crystal	space group	case	experimental value	theory	remark	result
PbS	Pm-3m	under 6 GPa	-	r2SCAN	-	mean Fermi velocity 4.863 10⁵ m/s
BiInAg	R3m	-	-	LDA	doubtful	mean Fermi velocity 9.874 10⁵ m/s
InBPSb	Pmmm	-	-	mBEEF	doubtful	mean Fermi velocity 9.604 10⁵ m/s
LiPtSr2	R3m	in the Sr2PtZn lattice	-	optB86b-vdW	doubtful	mean Fermi velocity 4.245 10⁵ m/s
rock-salt CoO	Fm-3m	-	ordered moment 3.8 μB (NaCl type, for Co, extrapolated to 0 K)	PBEsol	not the ground state	mean Fermi velocity 1.323 10⁵ m/s; spin polarisation near the Fermi level -69.53 %; largest spin moment on one atom 2.365 μB
IrLa2Ba	R-3m	(0001) biaxial strain, ε = +1%	-	r²SCAN+SOC	doubtful	mean Fermi velocity 2.909 10⁵ m/s
MnPtO2	R-3m	-	-	r2SCAN	doubtful	mean Fermi velocity 3.744 10⁵ m/s
AlAu2Zr	Fm-3m	-	-	TM	doubtful	mean Fermi velocity 6.714 10⁵ m/s
Al3U	Pm-3m	uniaxial strain ∥ [001]: +1.5%	-	PBEsol	not the ground state; doubtful	mean Fermi velocity 1.887 10⁵ m/s
CdCoRuV	P4mm	-	-	HSE06	doubtful	mean Fermi velocity 6.728 10⁵ m/s
AgAu	P21/m	-	-	HSE06	doubtful	mean Fermi velocity 12.49 10⁵ m/s
NiAs-type NiS	-	(0001) biaxial strain, ε = -2.25%	-	rSCAN	doubtful	mean Fermi velocity 3.570 10⁵ m/s
BiIn	P-6m2	uniaxial strain ∥ [0001]: +2%	-	LDA	-	mean Fermi velocity 9.234 10⁵ m/s
InYb	Pm-3m	-	-	PBEsol	-	mean Fermi velocity 8.865 10⁵ m/s
SnNiAuAg	P3m1	under 5 GPa	-	HSE06	doubtful	mean Fermi velocity 5.755 10⁵ m/s
PtVGeSi	P4mm	-	-	LDA	doubtful	mean Fermi velocity 3.310 10⁵ m/s